Calculations on CsLa2PS2 (P-3m1, No. 164) with r²SCAN+rVV10 yield an atomic volume of 30.8 Å^3/atom.
Calculations on ScIn(BO3)2 (R-3) with r2SCAN yield a bulk modulus of 175 GPa.